We ran r2SCAN on cubic Mg3BeTe4 in P-43m and found that its ρ is 4.00 g/cm³, its formation energy with respect to competing phases is 42 meV/atom and its atomisation energy per atom is 3.12 eV atom⁻¹.